First-principles data

At the harmonic transition-state theory on r²SCAN+rVV10//rev-vdW-DF2 level, ring cleavage of surface-bound cyclo[CH(O)CHCHCHCH] to give the open-chain species CHCHCHCHCHO* on Ir(111) (remark: the same calculation in rev-vdW-DF2 missed its lab check on barriers) shows a base-10 logarithm of the forward reaction rate constant in s⁻¹ at 200 °C of 5.5, a base-10 logarithm of the forward reaction rate constant in s⁻¹ at 300 °C of 6.9, a base-10 logarithm of the forward reaction rate constant in s⁻¹ at 400 °C of 7.9 and a common logarithm of the rate constant of the back reaction in s⁻¹ at 300 °C of 5.0.
At the harmonic transition-state theory on rev-vdW-DF2 level, the reaction Ru(EtCp)(dmpd)* + H* → Ru(dmpd)* + EtCpH* on Ru(10-15) (EtCpH: 1-ethylcyclopentadiene, dmpd: 2,4-dimethylpentadienyl) (remark: this method missed its lab check on barriers; the path may rise further; the barrier may be far too high, as the path may not begin at the reactant's lowest pose; only an estimate, as no saddle converged) shows a log10 k_fwd (s⁻¹ per site, unit coverages) at 200 °C of -5.3, a log10 k_fwd (s⁻¹ per site, unit coverages) at 300 °C of -2.1, a log10 k_fwd (s⁻¹ per site, unit coverages) at 400 °C of 0.1 and a 300 °C reverse rate constant per site at unit coverages, log10(k/s⁻¹) of -13.1.